PBE predicts that the (001) facet of orthorhombic CdSb [Pbca] (13.1 Å thick) has an EA of 4.0 eV.
MS2 gives a sheet of monoclinic SnGeSe4 [C2/m] (1L nanosheet) an EA of 5.5 eV.
r2SCAN predicts that the (11-20) facet of rhombohedral In5P2AsSb2 [R3m] (4.4 Å thick) has an EA of 3.6 eV.
PBE gives the (110) facet of tetragonal ScYN2 [P4/mmm] (9.4 Å thick) an EA of 3.0 eV.
PBEsol gives the (100) facet of monoclinic Zn5S3Te2 [C2] (4.5 Å thick) an EA of 3.8 eV.
r2SCAN predicts that the (100) facet of orthorhombic Si5CGe4 [Imm2] (7.5 Å thick) has an EA of 4.9 eV.
PBEsol gives the (10-10) facet of trigonal AlGa5N6 [P31m] (4.8 Å thick) an EA of 4.2 eV.
rVV10 predicts that a sheet of rhombohedral GeSb2Se2Te2 [R3m] (1L nanosheet) (remark: doubtful) has an EA of 5.6 eV.
AM05 predicts that a neutral sulfur antisite on the tin site in a sheet of SnS2 (36-atom simulation cell) has an EA of 5.2 eV.
HSEsol gives a sheet of monoclinic AsP [C2] (3-layer) an EA of 4.1 eV.
rev-vdW-DF2 predicts that a sheet of α-PbO (3-layer) has an EA of 2.7 eV.
LDA gives a (010) film of PbTe (about 8 Å thick, with Se for the outermost Te) an EA of 4.6 eV.
rVV10 predicts that a sheet of SnO [Pnma] (3 layers) has an EA of 3.3 eV. Measurements on SnO (P4/nmm) find an electron affinity of 3.8 eV (printed film about 4 nm thick, UPS).
r2SCAN gives the (010) facet of CaC2-II (6.1 Å thick) an EA of 2.9 eV.
PBEsol gives the (100) facet of tetragonal Ti2CaSrO6 [I-42m] (10.8 Å thick) an EA of 3.7 eV.
PBEsol gives the (111) facet of cubic Cs2GeCl6 [Fm-3m] (5.9 Å thick) an EA of 4.1 eV.
PBE predicts that a sheet of WS2 has an EA of 3.9 eV.
HSE06@PBE predicts that a sheet of Mo2SeS3 has an EA of 3.6 eV.
PBE predicts that the (10-10) facet of hexagonal AgCl [P6_3mc] (7.3 Å thick) has an EA of 4.6 eV. In the lab, AgCl (Fm-3m) shows an electron affinity of 3 eV.
LDA predicts that a sheet of PbS has an EA of 3.1 eV.
HSE06 predicts that the (010) facet of monoclinic VTaO5 [P2_1/m] (3.7 Å thick) has an EA of 4.6 eV.
PBE predicts that the (11-20) facet of ferroelectric TaLiO3 [R3c] (5.1 Å thick) has an EA of 2.4 eV.
PBEsol+D3 gives the (110) facet of cubic KI [Pm-3m] (6.1 Å thick) an EA of 2.1 eV. Measurements on KI (Fm-3m) find an electron affinity of 1.1 eV.
PBEsol gives the (100) facet of orthorhombic GeSiO4 [Cmmm] (12.1 Å thick) an EA of 5.2 eV.